Cu₂InAlSe₄ (space group #82) by HISS -> calculated band gap 2.08 eV
MgCd3S2Se2 (space group R3m), -2% biaxial strain in the (0001) plane by HSE06 -> lowest ω_opt(Γ) (< 0 if imaginary) 54.43 cm⁻¹
RbLiCdS₂ (space group #156) by PBEsol -> static dielectric constant 8.8
LaRu₂In₂B (space group #123) by PET-OMat-S (machine-learned potential) -> cell volume per atom 19.0 Å³ per atom
Sr₂HgO₃ (space group #139) by r2SCAN -> directionally averaged hole effective mass (harmonic mean) 0.745 m0
Mg₃HgS₄ (space group #215) by DD-r2SCANH+SOC -> calculated band gap 3.66 eV
Be₂Cd₃STe₄ (space group #160) by DSH -> calculated minimum vertical band gap 1.625 eV
SnGeS₄ (space group #82), +4.5% biaxial strain in the (100) plane by r2SCAN -> cell volume per atom 28.2 Å³ per atom